An O atom (bonded to 1 Ga and 2 Zn; 3.15 Å from the defect) at interstitial H (charge -1; as a hydroxyl; nearest metals Zn at 2.4 Å, Zn at 2.5 Å, Zn at 2.6 Å, In at 3.1 Å and Ga at 3.3 Å) in amorphous InGaZnO4 of low density (5.24 g/cm³) was studied in HSE06 on r2SCAN geometries (remark: such values missed their lab check; a learned potential made the glass; metals trap two of the electrons, and in HSE06 such forms are almost never as stable as charge +1; includes a lasting rearrangement of the glass; the sign means little, as η is near 1), where its ¹⁷O quadrupolar coupling constant C_Q equals 4.26 MHz.